First-principles data

A substitutional zirconium impurity at the aluminum site (Zr_Al) in Ti₂AlC (titanium aluminum carbide) (P6₃/mmc) was studied in DFT-r2SCAN (remark: not checked against measurements), where its heat of solution of zirconium (references: bulk Zr and bulk Al) equals 1.32 eV.
Zr on Al's site in IrAl (Pm-3m) was studied in optB86b-vdW on r2SCAN geometries (remark: not checked against measurements; a structure wasn't relaxed in its final electronic state), where its heat of solution of zirconium (references: bulk Zr and bulk Al) equals 0.82 eV.
Within DFT-r2SCAN, a substitutional platinum impurity at the titanium site (Pt_Ti) in TiTaN₂ (titanium tantalum nitride) (I4₁/amd) (ordered alloy) (remark: not checked against measurements) is found to have a heat of solution of platinum (references: bulk Pt and bulk Ti) of 5.91 eV.
Within r2SCAN+rVV10, one He atom in amorphous La2Si2O7 (at one cell's lowest site, centred 2.62 Å from the nearest atom of the undisturbed glass, closest contact He to O 2.63 Å) (remark: not checked against measurements; a learned potential made the glass) is found to have an energy of solution from the gas phase (negative if energetically favourable) of 0.02 eV and a zero-point correction to the dissolution energy of 0.04 eV.
Within DFT-r2SCAN, interstitial V in TaSi2 (P6222) (remark: not checked against measurements) is found to have a solution energy of V relative to bulk V of 3.68 eV.
Sc on Os's site in OsAl (Pm-3m) (rich limits set by the pure elements or spontaneous vacancies, ignoring other compounds) was studied in DFT-r2SCAN (remark: not checked against measurements), where its Sc impurity formation energy in the Os-rich limit, referenced to bulk Sc equals 0.11 eV and its Sc impurity formation energy in the Al-rich limit, referenced to bulk Sc equals -0.77 eV.
Within PBEsol on r2SCAN geometries, a substitutional antimony impurity at the tungsten site (Sb_W) in tungsten mononitride (Pm3̄m) (chemical potentials bounded by the elemental phases or spontaneous vacancy formation, competing compounds not considered) (remark: not checked against measurements) is found to have a Sb impurity formation energy in the W-rich limit, referenced to bulk Sb of 4.90 eV and a Sb impurity formation energy in the N-rich limit, referenced to bulk Sb of 3.80 eV.
Within PBE0-D3(BJ) on r2SCAN+rVV10 geometries, one NH3 molecule in As₂Se₃ with an amorphous structure (at the minimum-energy site of one simulation cell, centre 1.93 Å from the closest atom of the guest-free glass, closest contact N···As = 2.05 Å) (remark: not checked against measurements; a learned potential made the glass; bonds of the glass change) is found to have an energy of solution from the gas phase (negative if energetically favourable) of -0.82 eV.
Within PBEsol on rescaled r2SCAN geometries, one phosphorus atom captured by a single vacancy in aluminium (Fm3̄m) (P coordination: 12 Al, incl. E_f(vacancy), P source: P2 gas) (remark: not checked against measurements) is found to have a solution energy without ZPE correction of -0.72 eV and an impurity solution energy after r2SCAN zero-point correction of -0.73 eV.
A substitutional zirconium impurity at the tungsten site (Zr_W) in tungsten silicide (I4/mmm) (chemical potentials bounded by the elemental phases or spontaneous vacancy formation, competing compounds not considered) was studied in optB86b-vdW on r2SCAN geometries (remark: not checked against measurements; may not be converged with the cell's size), where its Zr impurity formation energy in the W-rich limit, referenced to bulk Zr equals 0.23 eV and its Zr impurity formation energy in the Si-rich limit, referenced to bulk Zr equals -0.69 eV.
Within PBE0-D3(BJ) on r2SCAN+rVV10 geometries, one Cl2 molecule in SiO₂ (amorphous, ordinary density, from bond switching) (at the minimum-energy site of one simulation cell, centre 2.79 Å from the closest atom of the guest-free glass, closest contact Cl···O = 3.02 Å) (remark: not checked against measurements; the glass is a bond-switching model) is found to have an energy of solution from the gas phase (negative if energetically favourable) of -0.19 eV.
One H2O molecule in GeO₂ with an amorphous structure (at the minimum-energy site of one simulation cell, centre 2.35 Å from the closest atom of the guest-free glass, closest contact H···O = 1.74 Å) was studied in r2SCAN+rVV10 (remark: not checked against measurements; a learned potential made the glass), where its energy of solution from the gas phase (negative if energetically favourable) equals -0.93 eV and its zero-point correction to the dissolution energy equals 0.14 eV.
Within r2SCAN+rVV10 on r2SCAN geometries, interstitially incorporated Ni in amorphous Zn₂SiO₄ (q = -1, midgap Fermi level, mean over the most stable site in each supercell) (remark: not checked against measurements; a learned potential made the glass) is found to have a solution energy relative to bulk Ni of 2.80 eV and a solution energy relative to a free Ni atom of -2.05 eV.
Within optB86b-vdW on r2SCAN geometries, a substitutional zinc impurity at the rhodium site (Zn_Rh) in rhodium monosilicide (Pnma) (chemical potentials bounded by the elemental phases or spontaneous vacancy formation, competing compounds not considered) (remark: not checked against measurements) is found to have a Zn impurity formation energy in the Rh-rich limit, referenced to bulk Zn of 1.94 eV and a Zn impurity formation energy in the Si-rich limit, referenced to bulk Zn of 0.37 eV.
Within RPBE on r2SCAN geometries, interstitial Cr in RuSi (Pm-3m) (remark: not checked against measurements; it pushes an atom of Si off its site) is found to have a solution energy of Cr relative to bulk Cr of 6.25 eV.
A substitutional bismuth impurity at the nitrogen site (Bi_N) in molybdenum mononitride (Pnma) (chemical potentials bounded by the elemental phases or spontaneous vacancy formation, competing compounds not considered) was studied in DFT-r2SCAN (remark: not checked against measurements; the perfect host can distort, which makes this less sure), where its Bi impurity formation energy in the Mo-rich limit, referenced to bulk Bi equals 10.26 eV and its Bi impurity formation energy in the N-rich limit, referenced to bulk Bi equals 11.29 eV.